With r2SCAN+rVV10, we obtain for a free-standing (010) film of 6 cation layers cut from antipolar orthorhombic (Pbca) ZrO2 (indexed on a 10.1 × 5.3 × 5.1 Å cell, with 5 H2O taken up on each face per 51 Å² cell) (remark: not checked against measurements) a layer-averaged bond length for cation layer 1 (layer 1 outermost, both faces averaged) of 2.146 Å, a layer-averaged bond length for cation layer 2 (layer 1 outermost, both faces averaged) of 2.151 Å and a layer-averaged bond length for cation layer 3 (layer 1 outermost, both faces averaged) of 2.151 Å.
Calculations on a free-standing (101) film of 5 cation layers cut from non-polar orthorhombic (Pbcn) Hf0.5Zr0.5O2 (indexed on a 4.9 × 5.7 × 5.2 Å cell, Hf and Zr in alternate planes, bare) with r2SCAN+rVV10 (remark: not checked against measurements; it may have no barrier to the lower form; only metastable) yield a layer-averaged bond length for cation layer 1 (layer 1 at the face with the higher vacuum level) of 2.089 Å, a layer-averaged bond length for cation layer 2 (layer 1 at the face with the higher vacuum level) of 2.111 Å, a layer-averaged bond length for cation layer 3 (layer 1 at the face with the higher vacuum level) of 2.076 Å, a layer-averaged bond length for cation layer 4 (layer 1 at the face with the higher vacuum level) of 2.102 Å and a layer-averaged bond length for cation layer 5 (layer 1 at the face with the higher vacuum level) of 2.047 Å.
With r2SCAN+rVV10, we obtain for a t-HfO₂ (112) slab in vacuum (P42/nmc, 8 cation layers) (ε_∥ = -3% (biaxial), both faces clean, (hkl) in the 3.6 × 3.6 × 5.2 Å setting) (remark: not checked against measurements; it may have no barrier to the lower form; only metastable) a layer-averaged bond length for cation layer 1 (layer 1 outermost, both faces averaged) of 2.111 Å, a layer-averaged bond length for cation layer 2 (layer 1 outermost, both faces averaged) of 2.094 Å, a layer-averaged bond length for cation layer 3 (layer 1 outermost, both faces averaged) of 2.141 Å and a layer-averaged bond length for cation layer 4 (layer 1 outermost, both faces averaged) of 2.104 Å.